| Compound | Space group | Case | Method | Remark | Result |
|---|---|---|---|---|---|
| trigonal Sc₂VN₃ | P-3m1 | - | PET-OMat-S (machine-learned potential) | - | ΔHf -1.65 eV/atom |
| rhombohedral SnSiGe₂ | R3m | (11-20)-oriented surface, 6.3 Å layer with hydrogen surface passivation | DFT (PBE) | - | γ (relative to bulk and molecular H₂) 0.247 J m-2 |
| orthorhombic Ta₂NbGe₆ | C222 | (001)-oriented surface, 20.4 Å thick film | DFT (PBEsol) | - | calculated VBM–CBM gap 0.00 eV |
| MgZn2O3 | I-4m2 | La substituting for Mg, 1 in 5 | DFT (PBEsol) | doubtful | unit cell dimension c 13.62 Å |